Computed values

Task: estimate the rev-vdW-DF2 result for Ta(CH3OH)(CH3O)3(NH)(ads) on nitrogen-terminated ε-TaN(10-11).
Answer: length of the Ta–N bond in the adsorbed state 2.03 Å